| Compound | System | Functional | Remark | Apparent activation energy relative to the gas-phase reactant [eV] |
|---|---|---|---|---|
| reaction Ru(Me-amd)2(CO)2* → Ru(Me-amd)2(CO)* + CO* on Ru(10-15) precovered with 5.9 CO per nm² | 1.69 nm² cell, Me-amd: N,N'-dimethylacetamidinate | rev-vdW-DF2 | this method missed its lab check on clean surfaces' barriers; the saddle has no imaginary mode on a rigid slab; any barrier to entering the layer is left out | -4.68 |
| conversion of adsorbed Mo((CH3)3CN)2(N(CH3)2)2 into Mo((CH3)3CN)2(CH3NCH2)(N(CH3)2)* plus adsorbed H on Mo(110), CO precoverage 9.1 nm⁻² | periodic surface cell of 1.75 square nanometres | optB88-vdW//rev-vdW-DF2 | the same calculation in rev-vdW-DF2 missed its lab check on clean surfaces' barriers; any barrier to entering the layer is left out | -1.03 |